Simulation summary

Crystal  Case  Theory  Remark  Bader charge on core-ionised O, counting the hole's positive charge [e]  Increase in the adsorbate's Bader electron population with the core hole (an overestimate of the charge transfer)
α-cristobalite SiO2(101) with 4.9 single silanols per nm²  O atom (in C7H12HfNO2; bonded to O and Hf) of the adsorbed product of the step O-Hf(C5H5)(NMe2)2* + H2O2 → O-Hf(C5H5)(NMe2)(OOH)* + HNMe2 (earlier: HfCp(NMe2)3 binds at O-H and loses NMe2 as HNMe2), coverage 0.61 per nm²  r2SCAN on r2SCAN+rVV10 geometries  the product may have lower forms; less sure, as electrons probably drifted into a level that the hole pulls down  -0.31  0.12